Computed values

r2SCAN run on ZnIn2Ga8 in P4/mmm finished: mean Bader charge (Zn) = -0.09 e, mean Bader charge (In) = 0.24 e, mean Bader charge (Ga) = -0.05 e